First-principles data

According to HSE06@PBE, a (11$\bar{2}$0)-oriented slab of ordered Cd$_{0.5}$Hg$_{0.5}$S (slab thickness ca. 8 Å, Miller indices {110} in the underlying cubic lattice, Te substitution at the outermost S positions) has a calculated band gap of 1.4 eV.
According to r²SCAN, triclinic Zr$_2$Ti$_2$Si$_3$Ge [P1] has a density of states within about 0.4 eV of the Fermi level of 0.378 states/eV per atom.
At the GGA-PBE level, a neutral P vacancy in BaRu2P2 [I4/mmm] (25-atom cell) shows a density of states within about 0.4 eV of the Fermi level of 0.547 states/eV per atom.
According to r²SCAN, a two-dimensional crystal of SnPtSe$_2$S$_2$ has an electron affinity of 4.8 eV.
When Se (phase not stated) is measured, the bulk modulus is 9.1 GPa (measurement temperature between 1 and 300 K). At the MACE-MPA-0 (machine-learned potential) level, simple cubic Se shows a bulk modulus of 68 GPa.
In experiments on AlSb (cubic, F-43m), the electron affinity is 3.6 eV. At the PBE+D3 level, the (11$\bar{2}$0) face of wurtzite AlSb [P6$_3$mc] (6.5 Å thick) shows an electron affinity of 4.4 eV.
According to GGA-PBEsol, monoclinic Sn$_4$Se$_2$TeS [C2/m] has a volume of 27 Å³ per atom.
According to PBE+D3(BJ), trigonal Al$_8$Te$_2$Se$_3$S$_3$ [P3m1] has a volume of 25 Å³ per atom.
At the r²SCAN level, a two-dimensional crystal of O1-NiO$_2$ (layer number N = 1) shows a calculated smallest direct gap of 1.920 eV.
According to PET-OMat-S (machine-learned potential), hexagonal LaY$_2$ [P$\bar{6}$m2] has an elastic constant C44 of 15.50 GPa, a Poisson's ratio (Hill average) of 0.281, a longitudinal speed of sound in a polycrystal of 3.241 km/s, a transverse speed of sound in a polycrystal of 1.790 km/s and an elastic Debye temperature of 182.6 K.
According to GGA-PBE, orthorhombic CoNiGeSi [Pmn2$_1$] has a lattice constant a of 3.259 Å, a lattice constant b of 5.304 Å, a lattice constant c of 5.868 Å, a density of 7.151 g/cm³, a mean distance to the nearest neighbour of 2.306 Å and a shortest distance between two atoms of 2.260 Å.
According to BLYP+D3(BJ), a neutral Zn vacancy in Be3ZnO4 [I-42m] (under +0.5% of biaxial strain in the (001) plane, 32-atom cell) has a net spin moment of the cell of 2 μB and a largest spin moment on one atom of 0.438 μB.
According to GGA-PBE, the (11$\bar{2}$0) face of rhombohedral HfNbCN [R3m] (8.0 Å thick) has a work function of 3.4 eV.
According to GGA-PBEsol, monoclinic HfTa$_2$NbC$_4$ [C2/m] has a bulk modulus of 314 GPa.
According to MACE-MPA-0 (machine-learned potential), the (11$\bar{2}$0) face of rhombohedral PtCoOSe [R3m] (6.3 Å thick) has a surface energy of 0.2 J/m².
According to GGA-PBEsol, a neutral vacancy on the Si sublattice in cubic MoMn$_2$Si [Fm$\bar{3}$m] (32 atoms per supercell, pure elements as reference) has a defect formation energy of 4.4 eV.